First-principles data

We ran r2SCAN meta-GGA on O6 Po1 Zr2 in P-31m, No. 162 and found that its cell volume per atom is 13.6 A^3/atom.

When Li2Ge2O5 in Ccc2 is calculated with r2SCAN meta-GGA, the effective hole mass m_h* along the direction of largest mass is 18.22 m_e, the splitting between the top two valence bands at the VBM is 0.15 eV, the smallest splitting between the lowest and next conduction bands near the conduction band minimum is 2.06 eV, the smallest energy separation to the next band among states near the valence band maximum is 0.05 eV, the energy separation between the CBM and the opposite-spin conduction band edge is 0.00 eV and the splitting between the spin-up and spin-down valence band maxima is 0.00 eV.

When ordered Hf0.5Ti0.5Cl2 in Cm, No. 8 is calculated with r2SCAN+D4, the net spin moment is 0.00 μB per atom.

When Bi2 I1 Lu1 O4 in P4/mmm, No. 123 is calculated with HSE06 hybrid DFT, the calculated smallest valence-to-conduction band separation at the same k-point is 2.74 eV.

When Ba1 Li1 Sn2 in Cmcm, No. 63 is calculated with r2SCAN meta-GGA, the cell volume per atom is 29.4 A^3/atom.

We ran r2SCAN meta-GGA on N3 Ta1 Zn2 in Cmc21, No. 36 and found that its DOS effective mass of electrons m_de is 0.87 m_e, its m*_e along the lightest axis is 0.46 m_e, its electron effective mass in the heaviest direction is 1.28 m_e, its energy of the next band above the CBM at the same k-point, relative to the CBM is 0.96 eV, its m*_DOS,h is 2.92 m_e and its minimum eigenvalue of the hole effective-mass tensor is 1.09 m_e.

We ran r2SCAN meta-GGA on cubic VFeSb and found that its shear modulus G is 42.7 GPa and its Young's modulus is 105 GPa.

We ran r2SCAN meta-GGA on As2 P3 S1 Sn6 in Cmmm, No. 65 and found that its heat of formation is -0.06 eV/atom.

When Ga2 O7 Sb2 Sr1 in R32, No. 155 is calculated with r2SCAN meta-GGA, the net spin moment is 0.00 μB per atom.

When Hf2 N1 Ti1 in Amm2, No. 38 is calculated with DFT (PBEsol), the thermal pressure coefficient at 300 K (PBEsol) is 2.56 MPa/K and the magnitude of the average linear CTE at 300 K from PBEsol is 5.8 10⁻⁶/K.

We ran Boltzmann equation in r2SCAN on F2 O1 Se1 Sm2 in P63/m, No. 176 and found that its wave-like tunneling fraction of the lattice thermal conductivity at 300 K from the Boltzmann transport equation with r2SCAN is 10 %, its orientation-averaged phonon thermal conductivity at 300 K from r²SCAN Boltzmann transport calculations is 3.53 W m-1 K-1, its lattice thermal conductivity anisotropy κ_max/κ_min at 300 K (r2SCAN) is 3.0, its lowest directional κ_L at 300 K (r2SCAN) is 2.10 W m-1 K-1 and its mean phonon Γ/ω (r2SCAN, 300 K) is 1.6 %.

When F3 I1 Sn2 in C2221, No. 20 is calculated with r2SCAN, static, by perturbation theory, the maximum static SHG coefficient for parallel polarizations is 0.35 pm/V and the static powder d_eff is 0.25 pm/V.

When niobium oxydibromide (NbOBr2) in C2, No. 5 is calculated with r2SCAN+rVV10 with independent particles and HSE06's gap, at long wavelengths, the Δn(ω→0) in the IPA is 0.405 and the index of refraction n(λ → ∞) at the independent-particle level is 2.38.

We ran HSE06 hybrid DFT on Be2 Ge1 O4 in P21/c, No. 14 and found that its calculated smallest valence-to-conduction band separation at the same k-point is 6.63 eV, its crystal density is 3.88 g/cc and its energy relative to the most stable decomposition products is 54 meV atom⁻¹. In the lab, Be2 Ge1 O4 (R-3) shows a density of 3.868 g/cm³.

We ran r2SCAN meta-GGA on Ca1 K4 Se4 Zn1 in I222, No. 23 and found that its net spin moment is 0.00 μB per atom.

When Ba1 H4 Pt1 in P4/m, No. 83 is calculated with r2SCAN+rVV10, the crystal density is 6.76 g/cc, the energy relative to the most stable decomposition products is 148 meV atom⁻¹ and the cohesive energy E_c is 3.45 eV/atom.